MACE-MPA-0 (machine-learned potential) gives Nb8Pd (I4/mmm) a formation energy of -0.08 eV per atom.
SevenNet-0 (machine-learned potential) gives LaNdIn2O2 (Imma) a shear modulus (Hill average) of 16.15 GPa, a Young's modulus (Hill average) of 44.26 GPa, a highest zone-centre vibration of the computed cell of 408.1 cm⁻¹, an energy of mixing from LaInO and NdInO in the P4/nmm structure of 3.611 meV/atom, a Poisson's ratio (Hill average) of 0.370 and a longitudinal speed of sound in a polycrystal of 3.472 km/s.
MACE-MPA-0 (machine-learned potential) predicts that FePdNi₄ (F4̄3m) has a lowest optical phonon at the zone centre (negative if imaginary) of 61.88 cm⁻¹.
rVV10 predicts that bismuthinite (bismuth sulfide) has a lowest optical phonon at the zone centre (negative if imaginary) of 16.76 cm⁻¹.
HSE03 predicts that yttrium monochloride (R3̄m) (remark: doubtful: a missing or small moment may come from starting with too little spin, or none) has a density of states within about 0.2 eV of the Fermi level of 1.723 states/eV per atom and a mean Fermi velocity of 1.057 10⁵ m/s.
HISS+SOC gives ordered ZrSi₀.₇₅Ge₁.₂₅ (Cm) a density of states within about 0.4 eV of the Fermi level of 0.241 states/eV per atom and an energy of mixing from ZrSi2 and ZrGe2 in the Cmcm structure of 13.99 meV/atom.
HSE06 predicts that Au₅Ag (Cmmm) ([010] axis strained uniaxially by -1%) has a volume of 17.5 Å³ per atom.
PBEsol predicts that CaAg₂In (P4/mmm) has a lowest optical phonon at the zone centre (negative if imaginary) of 43.66 cm⁻¹.
HSE06 gives NbNiSi (Imma) a density of states within about 0.2 eV of the Fermi level of 0.412 states/eV per atom, a shear modulus (Hill average) of 142.7 GPa, a Young's modulus (Hill average) of 355.4 GPa, a Poisson's ratio (Hill average) of 0.246, a longitudinal speed of sound in a polycrystal of 7.411 km/s and a transverse speed of sound in a polycrystal of 4.303 km/s.
PBEsol predicts that calcium hexafluoroplumbate (R3̄) (remark: doubtful: it relaxed to a cell whose proportions differ from the given one's by over 8%) has a volume of 18.5 Å³ per atom.
PBEsol gives YPdGe₂ (R3̄m) a volume of 18.7 Å³ per atom.
PET-OMAD-S (machine-learned potential) predicts that Sr6SiGeO2 (Imm2) has a lowest optical phonon at the zone centre (negative if imaginary) of 14.60 cm⁻¹.